DFT results

At the r²SCAN on r²SCAN+rVV10 geometries level, an O atom (bonded to C; one of 4 alike) of gaseous tetrakis(isocyanato)silane (Si(NCO)4) (isolated molecule) shows a ground-state q_Bader(O) of -1.11 e, a Bader charge of O with the core hole (hole charge included) of -0.61 e and an initial-state O 1s CLS range over like atoms (max − min) of 0.06 eV.
At the r²SCAN on r²SCAN+rVV10 geometries level, an O atom (bonded to C, and to Si of the surface; O-C 1.28 Å, O-surface Si 1.82 Å) of intact adsorbed W(CO)6 on bare CoSi2(111), ending in a Si-Co-Si trilayer (coverage 0.91 per nm²) (remark: partly dissociated, with a bond stretched by over 18%; at best metastable, as a reacted form is lower) shows a ground-state q_Bader(O) of -1.32 e, a Bader charge of O with the core hole (hole charge included) of -0.84 e and an extra electrons in the adsorbate's Bader volumes with the core hole relative to the ground state (overestimate of charge transfer) of 0.80.
According to r²SCAN on r²SCAN+rVV10 geometries, an O atom (bonded to N, and to Si of the surface) of intact adsorbed Co(CO)3(NO) on bare NiSi(010), in the setting Pnma, whose b is the shortest axis (coverage 0.89 per nm²) (remark: the thin slab distorts; the surface is metastable, as it has a lower form; partly dissociated, with a bond stretched by over 18%; a bond of the surface opens) has a ground-state q_Bader(O) of -0.97 e, a Bader charge of O with the core hole (hole charge included) of -0.63 e and an extra electrons in the adsorbate's Bader volumes with the core hole relative to the ground state (overestimate of charge transfer) of 0.67.
According to r²SCAN on r²SCAN+rVV10 geometries, an O atom (bonded to H and C, and to Ti of the surface) of intact adsorbed acetic acid on bare C54-TiSi2(001) (coverage 0.64 per nm²) (remark: the thin slab distorts; the surface is metastable, as it has a lower form) has a ground-state q_Bader(O) of -1.20 e, a Bader charge of O with the core hole (hole charge included) of -0.78 e and an extra electrons in the adsorbate's Bader volumes with the core hole relative to the ground state (overestimate of charge transfer) of 0.46.
At the r2SCAN level, indium-site molybdenum in bixbyite indium oxide (charge +3, on the In site with 6 O at 2.13 to 2.23 Å) shows an average net Bader charge of 4 oxygen atoms at a distance of 1.9 Å from the defect centre of -1.12 e, an average net Bader charge of 2 oxygen atoms at a distance of 2.2 Å from the defect centre of -1.26 e, an average net Bader charge of 2 indium atoms at a distance of 3.4 Å from the defect centre of 1.93 e, an average net Bader charge of 4 indium atoms at a distance of 3.5 Å from the defect centre of 1.93 e, an average net Bader charge of 2 oxygen atoms at a distance of 3.8 Å from the defect centre of -1.27 e and a net Bader charge of one indium atom located 3.8 Å from the centre of the defect of 1.94 e.
According to r²SCAN on r²SCAN+rVV10 geometries, an O atom (bonded to O and 2 Hf of the surface) of adsorbed atomic O on amorphous HfO2 with 6.7 OH groups/nm² (coverage 0.84 per nm²) (remark: one small patch, and a learned potential made the glass; a bond of the surface opens; less sure, as electrons probably drifted into a level that the hole pulls down) has a Bader charge of O with the core hole (hole charge included) of -0.39 e and an extra electrons in the adsorbate's Bader volumes with the core hole relative to the ground state (overestimate of charge transfer) of 0.71.
At the r2SCAN level, As on Si's site next to S on O's site in alpha-quartz SiO2 (P3221) (charge +1, atom: O with 1 Si at 1.68 Å and 1 As at 1.69 Å, 1.7 Å from the defect) shows an O Bader charge q (ground state) of -1.32 e and an O Bader charge variation ΔQ with respect to the perfect lattice of 0.30 e.
At the r²SCAN on r²SCAN+rVV10 geometries level, a surface O atom (bonded to Ga, and to Ti of the adsorbate; 0.3 Å above the adsorbate-free surface's top heavy atom) beside reacted Ti(NMe2)4 (split into C6H18N3Ti (on O and Zn) and C2H6N (on Ga)) on bare amorphous InGaZnO4 (coverage 0.86 per nm²) (remark: one small patch, and a learned potential made the glass; other products may be lower) shows a ground-state q_Bader(O) of -1.15 e and a Bader charge of O with the core hole (hole charge included) of -0.72 e.
According to r2SCAN, silicon-site phosphorus in sinoite (disilicon dinitride oxide) (charge -1) has a net Bader charge of one oxygen atom located 1.5 Å from the centre of the defect of -1.59 e, an average net Bader charge of 2 nitrogen atoms at a distance of 1.6 Å from the defect centre of -2.20 e, a net Bader charge of one nitrogen atom located 2.4 Å from the centre of the defect of -2.21 e, an average net Bader charge of 2 silicon atoms at a distance of 2.8 Å from the defect centre of 3.12 e, an average net Bader charge of 3 silicon atoms at a distance of 3.0 Å from the defect centre of 3.12 e and a net Bader charge of one nitrogen atom located 3.0 Å from the centre of the defect of -2.29 e.
According to r²SCAN on r²SCAN+rVV10 geometries, an O atom (bonded to C, and to Al of the surface) of intact adsorbed tBuCOOH on amorphous Al2O3 with 7.2 OH per nm² (coverage 0.90 per nm²) (remark: one small patch, and a learned potential made the glass; the surface is metastable, as it has a lower form) has a ground-state q_Bader(O) of -1.30 e, a Bader charge of O with the core hole (hole charge included) of -0.75 e and an extra electrons in the adsorbate's Bader volumes with the core hole relative to the ground state (overestimate of charge transfer) of 0.11.
According to r2SCAN, zirconium-site silicon adjacent to oxygen-site nitrogen in monoclinic zirconia (P2_1/c, monoclinic) (charge -1, on the O site with 4 Zr at 2.15 to 2.27 Å) has a net Bader charge of one oxygen atom located 3.9 Å from the centre of the defect of -1.30 e, a net Bader charge of one zirconium atom located 3.9 Å from the centre of the defect of 2.66 e, a net Bader charge of one zirconium atom located 4.1 Å from the centre of the defect of 2.65 e, a net Bader charge of one zirconium atom located 4.3 Å from the centre of the defect of 2.65 e, a net Bader charge of one oxygen atom located 4.8 Å from the centre of the defect of -1.30 e and a net Bader charge of one oxygen atom located 5.1 Å from the centre of the defect of -1.35 e.
At the r2SCAN level, N on C's site next to interstitial O in 4H-SiC (P63mc) (4H polytype, charge -1, on the C site with 4 Si at 1.89 Å, atom: O with 3 Si at 1.69 to 1.77 Å, part of the defect) shows an O Bader charge q (ground state) of -1.70 e.
At the r2SCAN level, an oxygen interstitial defect adjacent to nitrogen-site carbon in β-silicon nitride (P6_3/m, hexagonal) (charge -1, on the N site with 3 Si at 1.73 to 1.74 Å, atom: O with 1 C at 1.49 Å and 1 Si at 1.87 Å, part of the defect) shows an O Bader charge q (ground state) of -1.21 e.
At the r²SCAN on r²SCAN+rVV10 geometries level, an O atom (in C5MoO5; bonded to C; one of 3 alike) of reacted Mo(CO)6 (split into C5MoO5 (on W) and CO (on W)) on clean (110) surface of tungsten (coverage 0.88 per nm²) (remark: other products may be lower) shows a ground-state q_Bader(O) of -1.15 e, a Bader charge of O with the core hole (hole charge included) of -0.73 e, an extra electrons in the adsorbate's Bader volumes with the core hole relative to the ground state (overestimate of charge transfer) of 0.91 and an initial-state O 1s CLS range over like atoms (max − min) of 0.32 eV.
At the r²SCAN on r²SCAN+rVV10 geometries level, an O atom (bonded to C, and to 2 Mo of the surface) of intact adsorbed benzaldehyde on Mo(110) surface with a 1/2 ML (2×1) oxygen overlayer in threefold sites (coverage 0.89 per nm²) shows a ground-state q_Bader(O) of -1.10 e, a Bader charge of O with the core hole (hole charge included) of -0.73 e and an extra electrons in the adsorbate's Bader volumes with the core hole relative to the ground state (overestimate of charge transfer) of 0.70.
At the r2SCAN level, the bound O–vacancy pair, with the vacancy on the N site, in HfN (hafnium nitride) (Fm-3m, cubic) (O next to 6 Hf) shows a Bader charge on O of -1.52 e and an oxygen atomic volume V from Bader partitioning of 11.3 Å^3.